Calculated properties

crystal & space group & case & method & remark & solution energy at the highest saddle (against bulk Fe) [eV] \\
\hline
HfB2 & P6/mmm & Fe migration by the interstitial mechanism & optB86b-vdW on r2SCAN geometries & not checked against measurements; may not be converged with the cell's size; a moment differs between the k-meshes; a structure wasn't relaxed in its final electronic state & 8.85 \\